Calculated properties

Calculations on an O atom (bonded to 3 In and 1 Zn; to 2 In and 1 Zn without the defect; 3.92 Å from the defect) at an O vacancy holding one H (charge -1; as H on metal; the missing O was bonded to 3 In and 1 Ga; nearest metals Ga at 1.9 Å, In at 2.6 Å, In at 2.7 Å, In at 3.1 Å and Ga at 3.2 Å) in low-density amorphous structure of InGaZnO₄ at 5.53 grams per cubic centimetre with HSE06 on r2SCAN geometries (remark: such values missed their lab check; a learned potential made the glass; metals trap two of the electrons, and in HSE06 such forms are almost never as stable as charge +1; includes a lasting rearrangement of the glass; the sign means little, as η is near 1) yield a nuclear quadrupole coupling constant C_Q of ¹⁷O of -2.64 MHz.